1. rhombohedral Si₂CN (space group R3̄m): PET-MAD-S 1.6 (machine-learned potential) bulk modulus 225 GPa
2. NbTi2MoS8 (space group P-6m2), +1.6% uniaxial strain along [11-20]: PBE+D3(BJ) lattice constant c 23.43 Å, density 4.117 g/cm³, mean distance to the nearest neighbour 2.423 Å, shortest distance from Nb to its first shell of neighbours 2.452 Å, longest distance from Nb to its first shell of neighbours 2.464 Å, mean transverse strain -0.406 %